First-principles data

[r²SCAN] Cu substituting for Si at the (011) twin boundary in MnP-type NiSi, substituting for Si 0.9 Å from the boundary plane, one solute atom per 0.66 nm² (remark: not checked against measurements): segregation energy from a substitutional site in bulk NiSi (negative if bound) = 0.12 eV